Computed values

monoclinic HfO2, Y_{Hf}–N_{O}, charge -1, spin 1/2, on the O site with 4 Hf at a mean 2.20 Å, about C1 symmetry, nucleus: O with 3 Hf at 2.04 to 2.15 Å, 2.79 Å from the atom with the most spin by r2SCAN on HSE06 geometries (remark: this charge is never the stable one) => ¹⁷O quadrupolar coupling constant C_Q -0.54 MHz, spin density integrated over the atom's Voronoi cell 0.038 electrons
zircon-type HfSiO4, N_{O}–B_{Si}, charge -1, spin 1/2, about Cs symmetry, nucleus: O with 1 Si at 1.62 Å and 2 Hf at 2.11 to 2.25 Å, 2.88 Å from the atom with the most spin, mean of 2 alike by r2SCAN on HSE06 geometries (remark: the sign means little, as η is near 1) => ¹⁷O quadrupolar coupling constant C_Q 2.30 MHz
ordered Hf0.5Zr0.5O2 in Pc, no. 7, N_{O}–N_{O}, polar orthorhombic phase, Hf and Zr in alternate (001) planes, charge -1, spin 1/2, on the O site with 2 Hf and 1 Zr at a mean 2.11 Å and the O site with 2 Hf and 2 Zr at a mean 2.19 Å, about C1 symmetry, nucleus: O with 2 Zr at 2.02 to 2.22 Å and 1 Hf at 2.11 Å, 2.86 Å from the atom with the most spin by DD-PBE0 on HSE06 geometries (remark: this charge is never the stable one; the sign means little, as η is near 1) => ¹⁷O quadrupolar coupling constant C_Q 1.64 MHz
α-Al2O3 in R-3c, Hf on Al's site next to Zn on Al's site, charge +1, spin 1/2, about C1 symmetry, nucleus: O with 4 Al at 1.86 to 1.99 Å, 2.4 Å from the atom with the most spin by r2SCAN on HSE06 geometries (remark: HSE06, which gave the structure, may spread the hole too far) => ¹⁷O quadrupolar coupling constant C_Q 2.51 MHz, spin density integrated over the atom's Voronoi cell 0.079 electrons
baddeleyite (ZrO2), Nb_{Zr}–La_{Zr}, charge -1, spin 1/2, about C1 symmetry, nucleus: O with 1 Nb at 1.98 Å, 1 Zr at 2.01 Å and 1 La at 2.27 Å, 1.98 Å from the atom with the most spin by r2SCAN on HSE06 geometries => ¹⁷O quadrupolar coupling constant C_Q 2.20 MHz, spin density integrated over the atom's Voronoi cell 0.008 electrons